Computed values

monoclinic HfPtS4 [C2/m] | r²SCAN+D3(BJ) | mean atomic volume: 21.0 A^3/atom
InSb [P3m1], As substituting for In, 1 in 18 | r²SCAN | unit cell dimension a: 4.624 Å | unit-cell parameter c: 7.609 Å | doped-site bond distance d_avg, averaged over the 4 nearest neighbours: 2.822 Å | per-atom volume change ΔV/V0: 0.010 %
triclinic Sn2Ge2SSe7 [P1] | vdW-DF3-opt1 | theoretical HOMO-LUMO gap: 0.000 eV
tetragonal Rh3BSn [I4/mcm], (100) surface plane, thickness t = 11.4 Å | GGA-PBEsol | theoretical energy gap: 0.00 eV
LiAlP2S6, P-site Se in a sheet, 1 of 8 replaced | r²SCAN (remark: doubtful) | ionization potential: 5.82 eV
cubic Ti3AlC [Pm-3m], C-site Si, 1 of 8 replaced | r²SCAN | unit cell dimension a: 4.217 Å | doped-site bond distance d_avg, averaged over the 6 nearest neighbours: 2.249 Å | per-atom volume change ΔV/V0: 3.654 %
tetragonal Zr4Ag [I4/m], (110) surface plane, thickness t = 15.1 Å | GGA-PBEsol | surface energy σ: 2.30 J/m2
orthorhombic MgNiSi [Pnma] | TM (remark: doubtful: it includes the strain energy of another functional's geometry) | formation energy per atom: -0.46 eV/atom